DFT-HSE06 run on yttrium pyrogermanate (Y₂Ge₂O₇) in P1̄ finished: theoretical energy gap = 5.15 eV